Computed values

With r2SCAN+U, we obtain for Ba2NiF6 (space group Cmce, orthorhombic) an atomic volume of 17.6 A^3/atom.
With r2SCAN, we obtain for NbV2Mn3 (space group P4/mmm, tetragonal) a density of states at the Fermi energy of 0.45 per eV per atom.